Computed values

| formula | symmetry | case | functional | remark | result |
|---|---|---|---|---|---|
| Ni2Si | Pmmn | neutral Ni vacancy (12-fold site), 36-atom cell | LDA | - | DOS within ~0.4 eV of E_F 0.453 states/eV per atom |
| PtCu2Al | C2/m | neutral Cu-on-Al antisite defect (CuAl), cell size N_atoms = 36 | HSE03 | - | DOS within ~0.4 eV of E_F 0.247 states/eV per atom |
| Pt2Sn3 | P63/mmc | - | HSEsol | - | DOS within ~0.4 eV of E_F 0.250 states/eV per atom |
| Sc4CuC2Sb | P-6m2 | Ge incorporated on the Sb sublattice (GeSb), on 1 of 4 sublattice sites | HSE | doubtful: the cells may differ in a second way, such as a distortion that only some of them made, so their differences needn't come from the stated change | DOS within ~0.4 eV of E_F 0.409 states/eV per atom |
| BaPbCu2Te4 | Imma | - | GGA-PBEsol | - | DOS within ~0.4 eV of E_F 0.211 states/eV per atom |
| Cu3Au-type VIr3 | - | - | LAK | - | DOS within ~0.4 eV of E_F 0.573 states/eV per atom |
| YPdSn | P31m | neutral Sn-on-Pd antisite (next to 3 Sn and 6 Y), 27-atom cell | optB88-vdW | - | DOS within ~0.4 eV of E_F 0.433 states/eV per atom |
| TiNbW2N4 | Pmm2 | neutral W vacancy (VW) (site 1 of 2), cell size N_atoms = 32 | r²SCAN | - | DOS within ~0.4 eV of E_F 0.292 states/eV per atom |
| TaPdCu4 | F-43m | vanadium incorporated on the Ta sublattice, on 1 of 4 sublattice sites | GGA-PBEsol | doubtful: the average over energy may be far from the value at the Fermi level itself, and can even change the other way | DOS within ~0.4 eV of E_F 0.546 states/eV per atom |
| In12GaSn3 | P4/mmm | neutral In vacancy (VIn) (site 5 of 5), cell size N_atoms = 32 | GGA-PBEsol | - | DOS within ~0.4 eV of E_F 0.499 states/eV per atom |
| MgCdHf2Pt3 | Pm | - | TASK | - | DOS within ~0.4 eV of E_F 0.293 states/eV per atom |
| Cu3Au-type MnNi3 | - | Mo incorporated on the Mn sublattice (MoMn), on 1 of 8 sublattice sites | HSE | - | DOS within ~0.4 eV of E_F 0.238 states/eV per atom; spin polarisation in the vicinity of the Fermi level 6.67 %; total magnetic moment per cell 42.62 μB; maximum site-projected spin moment 3.953 μB |
| Y8P3Te4Se | R-3m | - | LDA | - | DOS within ~0.4 eV of E_F 0.384 states/eV per atom |
| Nb4W2RuCu | R-3m | - | BEEF-vdW | - | DOS within ~0.4 eV of E_F 0.619 states/eV per atom |
| A15 Mo3Sn | Pm-3n | - | BEEF-vdW | - | DOS within ~0.4 eV of E_F 0.596 states/eV per atom |
| GaAl2C | P63/mmc | Cd substituting for Al, 1 in 36 | HSE | - | DOS within ~0.4 eV of E_F 0.172 states/eV per atom |
| Ti5Ga | P2/m | - | WC | - | DOS within ~0.4 eV of E_F 1.309 states/eV per atom |
| 1T-NbSe2 | P-3m1 | Ni incorporated on the Nb sublattice (NiNb), x_Ni = 25% | r2SCAN+rVV10 | - | DOS within ~0.4 eV of E_F 0.564 states/eV per atom |
| La2Au3AgAl4 | C222 | - | r2SCAN+SOC | - | DOS within ~0.4 eV of E_F 0.493 states/eV per atom |
| D019 WIr3 | - | Ti incorporated on the Ir sublattice (TiIr), on 1 of 18 sublattice sites | HISS+SOC | - | DOS within ~0.4 eV of E_F 0.437 states/eV per atom |
| Ag2Cu5Al5 | P3m1 | Au substituting for Ag (next to 9 Ag and 3 Cu), 1 in 8 | HSE | - | DOS within ~0.4 eV of E_F 0.255 states/eV per atom |
| Ta2AlC MAX phase | - | As incorporated on the Al sublattice (AsAl), on 1 of 8 sublattice sites | GGA-PBEsol | - | DOS within ~0.4 eV of E_F 0.373 states/eV per atom |
| MgZr4InC2 | P-6m2 | Zn substituting for In, 1 in 4 | HSE | - | DOS within ~0.4 eV of E_F 0.441 states/eV per atom |
| RhCoCu2Al6 | P3m1 | Ge incorporated on the Al sublattice (GeAl) (next to 6 Al, 1 Co, 1 Cu and 3 Rh), on 1 of 18 sublattice sites | r²SCAN | - | DOS within ~0.4 eV of E_F 0.292 states/eV per atom |
| Ni3AuIn2 | P-6m2 | neutral In-on-Ni antisite defect (InNi), cell size N_atoms = 36 | r2SCAN+rVV10 | - | DOS within ~0.4 eV of E_F 0.541 states/eV per atom |
| LiIrGa2 | Fm-3m | neutral Ga-on-Ir antisite defect (GaIr), cell size N_atoms = 32 | SCAN | - | DOS within ~0.4 eV of E_F 0.321 states/eV per atom |
| Zr2MnPt9 | P4/mmm | - | r²SCAN | - | DOS within ~0.4 eV of E_F 0.506 states/eV per atom; spin polarisation in the vicinity of the Fermi level 11.27 %; maximum site-projected spin moment 4.297 μB |
| TiNi2Al | P63/mmc | neutral Ni-on-Ti antisite defect (NiTi), cell size N_atoms = 32 | r2SCAN+rVV10 | - | DOS within ~0.4 eV of E_F 0.631 states/eV per atom |
| CrWB8 | Pmmm | - | WC | - | DOS within ~0.4 eV of E_F 0.132 states/eV per atom |
| LaZrGe | P4/nmm | neutral Ge vacancy, 24-atom cell | r2SCAN+D3(BJ)+SOC | - | DOS within ~0.4 eV of E_F 1.125 states/eV per atom |
| In5GaAs2Sb4 | Pm | Sn incorporated on the Sb sublattice (SnSb) (site 4 of 4), on 1 of 8 sublattice sites | r2SCAN+SOC | - | DOS within ~0.4 eV of E_F 0.461 states/eV per atom |
| C15b-type YbCu4In | - | neutral In-on-Yb antisite defect (InYb), cell size N_atoms = 24 | r2SCAN+D4 | - | DOS within ~0.4 eV of E_F 0.391 states/eV per atom |